Computed values

formula, symmetry, case, method, remark, result, lab value
C20H12F2N4O4, C2/c, +1% biaxial strain in the (100) plane, RS-DDH, -, computed direct band gap 3.695 eV, -
chalcopyrite copper thiogallate, -, -, hybrid DFT (HSE06), doubtful: two programs disagree under PBEsol, computed direct band gap 2.203 eV, "band gap 2.43 eV (chalcopyrite, direct)"
rhombohedral GaY2Sc2N5, "R-3m, no. 166", on the lattice of Sc2In2GaN5, evGW0@r²SCAN, -, computed direct band gap 1.679 eV, -
Sr2CaPBi, P4/mmm, at 1.5 GPa, r²SCAN+D4, -, computed direct band gap 0.378 eV, -
Sr2Sc2O5, P4/mmm, -2.25% biaxial strain in the (100) plane, hybrid DFT (HSE06), -, computed direct band gap 3.602 eV; strain energy Es 5.478 meV atom⁻¹; average in-plane stress (tensile positive) -3.100 GPa, -
tetragonal BaFI, "P4/nmm, no. 129", on the lattice of BaFBr, HSEsol, -, computed direct band gap 4.356 eV, -
monoclinic C4Te6, "P21/c, no. 14", at 2 GPa, r²SCAN0, doubtful, computed direct band gap 1.510 eV, -
cubic LaAgCs2Cl6, "Fm-3m, no. 225", -, DFT (PBEsol), -, computed direct band gap 3.650 eV, -
orthorhombic Hf2PbBaO6, "Pmm2, no. 25", -, DFT (r2SCAN), -, computed direct band gap 4.215 eV, -
C4H8N2O4, C2/m, -, MN12-SX, -, computed direct band gap 4.729 eV, -
monoclinic ZnCdCs4Ge2, "C2/m, no. 12", on the lattice of Cs4CdZnPb2, revM06, -, computed direct band gap 1.361 eV, -
monoclinic SnTi3O8, "P2, no. 3", +1.5% uniaxial strain along [100], DFT (LDA), -, computed direct band gap 2.407 eV, -
trigonal SnPb5Se6, "P-3m1, no. 164", -, DFT (r2SCAN), -, computed direct band gap 0.458 eV, -
orthorhombic elemental sulfur, "Pnnm, no. 58", -, HSE06+D3(BJ), -, computed direct band gap 3.402 eV, -
monoclinic NbSBr2, "C2, no. 5", -, TASK, -, computed direct band gap 1.337 eV, -
orthorhombic BiSrF5, "Immm, no. 71", -, vdW-DF-cx, -, computed direct band gap 4.001 eV, -
monoclinic Ge3STe2, "Cm, no. 8", -, DFT (PBEsol), -, computed direct band gap 0.462 eV, -
tetragonal TeOBr4, "I4/m, no. 87", on the lattice of WOBr4, hybrid DFT (HSE06), -, computed direct band gap 1.030 eV, -
SbGa3Se4Te2, Cm, "+1.6% uniaxial strain along [100], other dimensions held", GW (G0W0@PBEsol), -, computed direct band gap 1.817 eV, -
rhombohedral AlGa3Zn2O8, "R-3m, no. 166", +5.4% shear strain between [1-100] and [0001], HSE06@PBE, -, computed direct band gap 4.656 eV, -
trigonal Mg2PbSnSe2Te2, "P3m1, no. 156", "-3% biaxial strain in the (0001) plane, other dimensions held", WC, -, computed direct band gap 1.632 eV, -
Ga3Al3Sb2PAs3, Cm, +3% uniaxial strain along [100], GW (G0W0@r²SCAN), -, computed direct band gap 1.752 eV, -
orthorhombic Ag2SiS3, "Cmc21, no. 36", -, hybrid DFT (HSE06), -, computed direct band gap 2.895 eV, -
rhombohedral CuAsSeTe, "R-3m, no. 166", -, B3LYP, -, computed direct band gap 1.304 eV, -